DFT results

TASK gives Sn₂GeSi₇ in #44 a hole mass (harmonic mean over directions) of 0.172 m_e.
DFT-PBEsol predicts that Mg₂Co₃Ga in #166 has a calculated band gap of 0.00 eV.
DFT-HSE06 gives Sn5C3Ge2 in I-4m2 (remark: without LO-TO splitting) a highest zone-center phonon of 556 cm⁻¹.
DFT-HSE06 gives RbSnAs in R3m an electron effective mass of 0.10 electron masses.